First-principles data

Compound, Case, Theory, Remark, Length of the Cl-Cu bond to the substrate [Å], Vertical distance above the highest heavy atom of the adsorbate-free surface [Å]
bare Cu2O(111) surface, "Cl atom (bonded to Cu of the surface) of reacted HCl (split into Cl (on Cu) and H (on O)), adsorption density 0.81 nm⁻²", r²SCAN+rVV10, "another termination may be more stable; the surface is metastable, as it has a lower form; includes a rearrangement of the slab; other products may be lower", 2.10, 1.4